Computed values

TlNO2 [No. 152], (10-10) slab, t_film = 11.1 Å / LDA (remark: doubtful: it includes the strain energy of another functional's geometry) / surface energy σ 0.2 J/m2
KCaClBr2 [No. 63], (100) slab, t_film = 8.4 Å / SevenNet-0 (machine-learned potential) / surface energy σ 0.3 J/m2
MgRh2In [Fm-3m], (110) surface, 8.9 Å film / vdW-DF3-opt1 (remark: doubtful: it includes the strain energy of another functional's geometry) / surface energy σ 1.8 J/m2
antipolar orthorhombic ZrO2, (010) slab, t_film = 15.1 Å / GGA-PBEsol / surface energy σ 1.7 J/m2; vs experiment: ZrO2 (amorphous): mean surface energy = 0.7 J/m² (surface enthalpy, derived from experimental data)